Computed values

[DD-r2SCANH with spin-orbit coupling] LiTlC4O4 (I-4): calculated band gap = 4.32 eV
[r2SCAN] MgPdZn2 (Fm-3m): calculated band gap = 0.00 eV
[DD-r2SCANH with spin-orbit coupling] RaC4O4 (I41/a): calculated band gap = 5.58 eV
[r2SCANh] KPb2SbTe4 (C2/m): calculated band gap = 1.11 eV
[r2SCAN] Re4Tc (Cmcm): calculated band gap = 0.00 eV
[GW (G₀W₀@r2SCAN)] RhAsSe (P213): calculated band gap = 1.55 eV
[HSE06] ZrCl4 (Pca21): calculated band gap = 4.85 eV
[r2SCAN] CeRuH3 (Pm-3m): calculated band gap = 0.00 eV
[GW (G₀W₀@r2SCAN)] Li3SbS4 (Pmn21): calculated band gap = 4.23 eV
[r2SCAN+rVV10] Be3AsP (Cc): calculated band gap = 0.93 eV
[r2SCAN] NdReOsB2 (Fdd2) (remark: 4f levels left out): calculated band gap = 0.00 eV
[HSE06] CsPbI3 (Cmcm): calculated band gap = 2.98 eV
[GW (G₀W₀@r2SCAN)] Cs2PdSb2 (Cmcm), start: r²SCAN: calculated band gap = 1.49 eV
[HSE06] Li3TlTiSe4 (P-43m): calculated band gap = 3.11 eV
[HSE06] TlBH4 (Pnma): calculated band gap = 4.45 eV
[r2SCAN] Tc13ZnSi21P (P-1): calculated band gap = 1.04 eV
[HSE06] SrCu2O2 (I41/amd): calculated band gap = 3.18 eV; vs measured: optical gap = 3.3 eV (tetragonal, direct, approximate)
[DD-RSH-CAM with spin-orbit coupling] LiBaLaCl6 (P3): calculated band gap = 7.63 eV
[HSE06] Zn4PtO5 (P42/mmc): calculated band gap = 0.43 eV
[r2SCAN+rVV10] RbMgPO4 (Pna21): calculated band gap = 5.21 eV
[r2SCAN] BiP (Cmc21): calculated band gap = 0.21 eV
[HSE06] BaZnAsP (Imm2): calculated band gap = 0.38 eV
[r2SCAN] RhCuH (P4/mmm): calculated band gap = 0.00 eV
[HSE06] KLuZrSe4 (P2/m): calculated band gap = 1.72 eV
[r2SCAN] cubic antiperovskite Ni3InC: calculated band gap = 0.00 eV
[r2SCAN+D4] 1T-HfTe2: calculated band gap = 0.00 eV
[DD-RSH-CAM with spin-orbit coupling] InGaPS (P-3m1): calculated band gap = 1.47 eV
[HSE06] Ag2CeBr6 (P-31m): calculated band gap = 1.63 eV
[vdW-DF3-opt2] tetragonal ZrO2: calculated band gap = 4.02 eV; vs measured: band gap = 5.8 eV (tetragonal)
[r2SCAN+rVV10] ZrGe2O6 (P-31m): calculated band gap = 4.17 eV
[HSE06] Mg2CoH5 (I4mm): calculated band gap = 1.03 eV; vs measured: Mg2CoH5 (P4/nmm): band gap = 2.0 eV (empty Mg p-states to valence band edge, X-ray absorption and emission)
[r2SCAN] K2Cd2SnSb (P4mm): calculated band gap = 0.00 eV